Simulation summary

Q: What does r2SCAN+U give for Cu3Co3Te2O12(100) surface (I2_13, No. 199)?
A: The surface formation energy is 1.44 J m-2.

Q: What does r2SCAN+rVV10 give for AgC6F5(110) surface (Cmcm, No. 63)?
A: The surface formation energy is 0.17 J m-2.